Within WC, a 2D sheet of niobium diselenide (uniaxial strain of +1% parallel to the shortest primitive vector) is found to have a calculated band-gap energy of 0.00 eV.